LaAg3O4 (space group Pm-3n) was studied in TM, where its average volume per atom equals 14.3 Å³/atom.
Ag2PbSiO4 (space group I-4) was studied in MACE-MPA-0 (machine-learned potential), where its wavenumber of the lowest-lying optical phonon at the Brillouin zone centre (negative if imaginary) equals -41.99 1/cm.
Sr4Li3AgTe4F4 (space group I-42m) (-3% uniaxial strain along [110], other dimensions held) was studied in r2SCAN (remark: doubtful), where its hole effective mass mh* harmonically averaged over directions equals 0.571 m_e.
Within mBJ, MgZnC (space group F-43m) is found to have a median photon energy hν for optical transitions of 5.197 eV.